DFT results

With PET-OMat-S (machine-learned potential), we obtain for PtPdGeSi in P21/m (+1% biaxial strain in the (001) plane, other dimensions held) an energy relative to the unstrained cell of 3.095 meV/atom and a mean in-plane stress, positive in tension of 3.033 GPa.
Calculations on Cu2O in Pn-3m (+2.4% biaxial strain in the (111) plane, other dimensions held) with rigid-ion Morse (force field) yield an energy relative to the unstrained cell of 10.22 meV/atom and a mean in-plane stress, positive in tension of 4.946 GPa.
With PET-OMAD-S (machine-learned potential), we obtain for monoclinic TaWMo6 in Pm (+1% isotropic strain within the (001) plane) an energy relative to the unstrained cell of 3.362 meV/atom and a mean in-plane stress, positive in tension of 3.477 GPa.
Calculations on monoclinic HfSSe in P2/m (+1.5% isotropic strain within the (100) plane) with DFT-LDA yield an energy relative to the unstrained cell of 4.146 meV/atom and a mean in-plane stress, positive in tension of 2.308 GPa.
With DFT-LDA, we obtain for tetragonal CaPbTi2O6 in P4mm (uniaxial [110] strain of -2.4%) an energy relative to the unstrained cell of 5.118 meV/atom and a uniaxial stress, positive in tension of -5.700 GPa.
Calculations on monoclinic ordered Ga0.75Al0.25N in Cm (-1% isotropic strain within the (010) plane) with GFN1-xTB (tight binding) yield an energy relative to the unstrained cell of 1.604 meV/atom and a mean in-plane stress, positive in tension of -2.028 GPa.
Calculations on a two-dimensional (2D) nanosheet of CdPbO2 (-1% equibiaxial in-plane strain) with SevenNet-0+D3(BJ) (machine-learned potential) yield an energy relative to the unstrained cell of 1.330 meV/atom and a mean in-plane stress, positive in tension of -0.486 N/m.
With rigid-ion Morse (force field), we obtain for trigonal BaSr2Ti3O9 in P-3m1 (-2% isotropic strain within the (0001) plane) an energy relative to the unstrained cell of 12.27 meV/atom and a mean in-plane stress, positive in tension of -8.261 GPa.
Calculations on Mg4GeSiO8 in P3m1 (+1.5% biaxial strain in the (0001) plane) with DFT (PBE) yield an energy relative to the unstrained cell of 2.855 meV/atom and a mean in-plane stress, positive in tension of 3.005 GPa.
With PET-OMat-S (machine-learned potential), we obtain for orthorhombic MgZn2Se3 in Imm2 (ε = +4.5% along [001], all other strain components zero) an energy relative to the unstrained cell of 10.83 meV/atom and a uniaxial stress, positive in tension of 3.067 GPa.
Calculations on orthorhombic Sc3CoC4 in Immm (uniaxial [100] strain of -1%) with PET-OMat-S (machine-learned potential) yield an energy relative to the unstrained cell of 0.757 meV/atom and a uniaxial stress, positive in tension of -2.212 GPa.
Calculations on orthorhombic Ca3PbF8 in Cmmm (+1.5% isotropic strain within the (001) plane) with DFT (PBE) yield an energy relative to the unstrained cell of 1.826 meV/atom and a mean in-plane stress, positive in tension of 1.599 GPa.
With MACE-MPA-0 (machine-learned potential), we obtain for SrPbZr2O6 in Pmm2 (+0.8% biaxial strain in the (010) plane) an energy relative to the unstrained cell of 1.368 meV/atom and a mean in-plane stress, positive in tension of 1.762 GPa.
With MACE-MPA-0 (machine-learned potential), we obtain for trigonal WSiGe in P3212 (uniaxial [0001] strain of +0.75%) an energy relative to the unstrained cell of 0.673 meV/atom and a uniaxial stress, positive in tension of 2.032 GPa.
With SevenNet-l3i5 (machine-learned potential), we obtain for a two-dimensional (2D) nanosheet of TiTaS2Te2 (+2% equibiaxial in-plane strain) an energy relative to the unstrained cell of 5.383 meV/atom and a mean in-plane stress, positive in tension of 1.132 N/m.
Calculations on monoclinic Ge2Sb2Se2Te3 in Cm (-0.75% isotropic strain within the (100) plane) with r2SCAN meta-GGA yield an energy relative to the unstrained cell of 0.871 meV/atom and a mean in-plane stress, positive in tension of -0.317 GPa.
Calculations on tetragonal Pb2HfNbO6 in P4/mmm (-1.5% isotropic strain within the (001) plane) with PET-MAD-S 1.6 (machine-learned potential) yield an energy relative to the unstrained cell of 7.426 meV/atom and a mean in-plane stress, positive in tension of -5.977 GPa.
With PET-OMat-S (machine-learned potential), we obtain for In5NAs4 in R3m (+2.25% shear strain between [0001] and [1-100]) an energy relative to the unstrained cell of 0.935 meV/atom and a shear stress of 0.493 GPa.
With GFN1-xTB (tight binding), we obtain for monoclinic Pb7SSe3Te3 in Cm (+3% shear deformation between [100] and [010]) (remark: doubtful: the cells may differ in a second way, such as a distortion that only some of them made, so their differences needn't come from the stated change) an energy relative to the unstrained cell of -10.30 meV/atom and a shear stress of 0.170 GPa.
Calculations on rhombohedral lithium metatantalate in R-3c (+4.5% isotropic strain within the (0001) plane) with PET-OMat-S+D3(BJ) (machine-learned potential) yield an energy relative to the unstrained cell of 33.52 meV/atom and a mean in-plane stress, positive in tension of 10.31 GPa.
With GFN1-xTB (tight binding), we obtain for Pb2SeTe in R-3m (-1% biaxial strain in the (0001) plane) an energy relative to the unstrained cell of 1.421 meV/atom and a mean in-plane stress, positive in tension of -0.821 GPa.
Calculations on rhombohedral aluminium sulphide in R-3c (+1% isotropic strain within the (0001) plane) with DFT (PBE) yield an energy relative to the unstrained cell of 2.195 meV/atom and a mean in-plane stress, positive in tension of 2.030 GPa.
With r2SCAN meta-GGA, we obtain for Zn2AsBr in R3m (+0.75% uniaxial strain along [11-20]) an energy relative to the unstrained cell of 0.255 meV/atom and a uniaxial stress, positive in tension of 0.461 GPa.
Calculations on tetragonal Fe2CoPd in P4/mmm (-1.5% biaxial (001) strain at constant perpendicular cell length) with CHGNet 0.3.0 (machine-learned potential) yield an energy relative to the unstrained cell of 2.969 meV/atom and a mean in-plane stress, positive in tension of -2.611 GPa.